We ran DFT-r2SCAN on Nb3Ni (space group Pm-3n) (constrained to the Nb3Pt lattice) and found that its average nearest-neighbor distance is 2.661 angstrom and its mean bond length between the Ni site and its 12 nearest neighbours is 2.889 angstrom.

When Al3AsBi3In (space group R3m) (constrained to the InAl3AsSb3 lattice) is calculated with DFT-r2SCAN, the average nearest-neighbor distance is 2.613 angstrom and the mean bond length between the Bi site and its 4 nearest neighbours is 2.712 angstrom.